With HSE12s, we obtain for the (110) YZrCo₂ surface (space group P4/mmm) (4.5 Å film) (remark: doubtful) a DOS near EF (about ±0.2 eV) of 0.717 states/eV per atom.
With r2SCAN+SOC, we obtain for ordered Cd₀.₂₅Zn₀.₇₅S₀.₅Te₀.₅ (space group P3m1) an electron band mass of 0.14 m_e.
With HSE12, we obtain for Te replacing Se (Te(Se)) in Ag₂CdSiS₂Se₂ (space group C2) (1 in 8) a theoretical widest DOS gap near the Fermi level EF of 1.851 eV and a theoretical E_gap (HOMO-LUMO) of 1.851 eV.
With r2SCAN+SOC, we obtain for a neutral W antisite on the Ta site (W(Ta)) in TaNb₂WC₃ (space group R3m) (28-atom cell) a DOS near EF (about ±0.4 eV) of 0.411 states/eV per atom.
With HSE06 hybrid DFT, we obtain for a neutral Ba monovacancy (v(Ba)) (10-fold site) in Ba₃VO₅ (space group I4/mcm) (36-atom cell, from the pure elements) a formation energy E_f of 2.81 eV.
With r2SCAN meta-GGA, we obtain for Ir replacing Co (Ir(Co)) in Ti₄CoAl₃ (space group Cm) (1 in 5) a DOS near EF (about ±0.4 eV) of 0.872 states/eV per atom.
With DFT (PBEsol), we obtain for Mg replacing Ni (Mg(Ni)) (site 2 of 2) in BaNi₄O₈ (space group R3̄m) (1 in 8) a DOS near EF (about ±0.4 eV) of 0.452 states/eV per atom, a spin polarization ratio near the Fermi energy of 30.39 %, a total magnetization of the cell of 1.956 μ_B and a largest on-site spin moment of 0.686 μ_B.
Calculations on the (101̄0) Pb₆STe₅ surface (space group P3̄m1) (11.7 Å film) with HSE06 hybrid DFT yield a surface formation energy of 0.33 J/m2.
With r2SCAN+D3(BJ)-ATM, we obtain for the (110) surface of Zr4PdAu (space group P4/mmm) (7.0 Å film) a work function of 3.74 eV.
Calculations on the (112̄0) Zr₂TiVN₄ surface (space group R3m) (4.6 Å film) with optPBE-vdW yield a theoretical E_gap of 0.00 eV.
With PET-OMat-S (machine-learned potential), we obtain for LiBaGaP2 (space group C2/m) a G_Hill of 29.01 GPa, an isotropic Young's modulus in the Voigt–Reuss–Hill (VRH) scheme of 71.34 GPa, an isotropic Poisson ratio (VRH) of 0.230, a polycrystalline longitudinal sound velocity of 4.513 km/s, a polycrystalline transverse sound velocity of 2.673 km/s and a θD from elastic constants of 311.9 K.
Calculations on Li₅AuO₄ (space group C2/m) with BEEF-vdW yield a theoretical widest DOS gap near the Fermi level EF of 2.202 eV and a theoretical E_gap (HOMO-LUMO) of 2.202 eV.
With HSE06 hybrid DFT, we obtain for CaCu₂Zn₂ (space group I4/mmm) a DOS near EF (about ±0.4 eV) of 0.364 states/eV per atom.
With r2SCAN meta-GGA, we obtain for CoNiSi₂ (space group Pmc2₁) a DOS near EF (about ±0.2 eV) of 0.311 states/eV per atom.
With DFT (PBEsol), we obtain for ZrVAg (space group P4/nmm) a DOS near EF (about ±0.2 eV) of 0.848 states/eV per atom, a G_Hill of 34.44 GPa, an isotropic Young's modulus in the Voigt–Reuss–Hill (VRH) scheme of 94.72 GPa, a stiffness matrix element C11 of 180.5 GPa, a stiffness matrix element C12 of 96.35 GPa and a stiffness matrix element C13 of 106.7 GPa.
With HSE06 hybrid DFT, we obtain for the (110) Pd₇SnP₂ surface (space group Fmmm) (4.0 Å film) (remark: doubtful: it includes the strain energy of another functional's geometry) a surface formation energy of 1.10 J/m2.